formula, space group, case, theory, result
Ba5Sb2OTe, P4/mmm, -, PBEsol, calculated minimum direct band gap 0.445 eV
C26H12S8, P-1, -, r2SCAN+D3(BJ), calculated minimum direct band gap 1.564 eV
SrPb5Te6, C2/m, "+3% biaxial strain in the (001) plane, other dimensions held", HSE06, calculated minimum direct band gap 1.638 eV; hole effective mass mh* harmonically averaged over directions 0.210 m_e; E(ε) − E(0) 16.42 meV atom⁻¹; average in-plane stress (tensile positive) 2.357 GPa
PdSeBr, C2/m, -, rev-vdW-DF2, calculated minimum direct band gap 0.965 eV